Task: estimate the r2SCAN+rVV10 result for Hf3SiS8 (space group C2/m).
Answer: bulk modulus 33 GPa

Q: What does r²SCAN give for Ca6Cu5AgBiP5 (space group P-62m, No. 189)?
A: The bulk modulus is 71 GPa.

Q: What does r²SCAN give for CePt3 (space group Pm-3m)?
A: The bulk modulus is 188 GPa.

Task: estimate the r²SCAN result for Yb2ScTaO6 (space group P-1, No. 2).
Answer: bulk modulus 152 GPa

Q: What does r²SCAN give for YZrCu2As3 (space group R3m, No. 160)?
A: The bulk modulus is 104 GPa.

Task: estimate the r²SCAN result for GeB2O4 (space group R-3, No. 148).
Answer: bulk modulus 49 GPa

Task: estimate the r²SCAN result for MgV2N3 (space group Cm, No. 8).
Answer: bulk modulus 233 GPa

Q: What does r2SCAN+rVV10 give for Cs2InAlTe4 (space group C2)?
A: The bulk modulus is 13 GPa.

Task: estimate the r²SCAN result for BaAs (space group P-62m).
Answer: bulk modulus 36 GPa

Q: What does r²SCAN give for Hf3ZrAsN4Te (space group P3m1)?
A: The bulk modulus is 146 GPa.

Task: estimate the r2SCAN+rVV10 result for CsY21Ni14Si14Cl14 (space group P-3).
Answer: bulk modulus 24 GPa

Task: estimate the r2SCAN+rVV10 result for CsCo3In4 (space group R-3m, No. 166).
Answer: bulk modulus 37 GPa

Q: What does r²SCAN give for Th2N2H (space group P-3m1)?
A: The bulk modulus is 84 GPa.

Q: What does r²SCAN give for Ti5TaPd8 (space group Pmmm, No. 47)?
A: The bulk modulus is 173 GPa.

Q: What does r2SCAN+rVV10 give for AcSi2 (space group P42/mmc, No. 131)?
A: The bulk modulus is 75 GPa.

Q: What does r2SCAN+U give for K2FeSi3O9 (space group P-1, No. 2)?
A: The bulk modulus is 77 GPa.

Q: What does r²SCAN give for Hf2NbC2N (space group Immm)?
A: The bulk modulus is 277 GPa.

Q: What does r2SCAN+U+rVV10 give for WMoO6 (space group Pmn21)?
A: The bulk modulus is 71 GPa.

Q: What does r²SCAN give for ZrPtSi (space group Pnma, No. 62)?
A: The bulk modulus is 196 GPa.

Q: What does r2SCAN+U+rVV10 give for BaCuO2 (space group Cmcm, No. 63)?
A: The bulk modulus is 93 GPa.
As measured, BaCuO2 (Im-3m) has a bulk modulus of 114 GPa.

Q: What does r²SCAN give for NaHoSn2Se4 (space group Pbam, No. 55)?
A: The bulk modulus is 30 GPa.

Task: estimate the GGA-PBEsol result for W7Tc5Zn2Si22 (space group Cmmm, No. 65).
Answer: bulk modulus 228 GPa

Task: estimate the r²SCAN result for FeRuIrGe (space group P4/nmm).
Answer: bulk modulus 243 GPa

Q: What does r²SCAN give for Pt2GaGe3 (space group Pn-3m, No. 224)?
A: The bulk modulus is 128 GPa.

Task: estimate the r2SCAN+U result for Ca8Ni15O21(BO5)(O2)7 (space group P1, No. 1).
Answer: bulk modulus 93 GPa

Task: estimate the r²SCAN result for GeSi7 (space group P63mc, No. 186).
Answer: bulk modulus 94 GPa

Task: estimate the r2SCAN+rVV10 result for HfGeTe (space group P4/nmm, No. 129).
Answer: bulk modulus 101 GPa

Task: estimate the r²SCAN result for HfNiGe (space group Pnma, No. 62).
Answer: bulk modulus 172 GPa

Q: What does r2SCAN+rVV10 give for La8Ni2RuCu (space group Pm)?
A: The bulk modulus is 43 GPa.

Q: What does r²SCAN give for CoIrGe (space group Pnma)?
A: The bulk modulus is 220 GPa.

Q: What does r2SCAN+rVV10 give for Ag8Hg3HfSn3TcTe8Se8 (space group C2, No. 5)?
A: The bulk modulus is 25 GPa.

Task: estimate the r²SCAN result for MgZn2Be2Te5 (space group I-4m2).
Answer: bulk modulus 50 GPa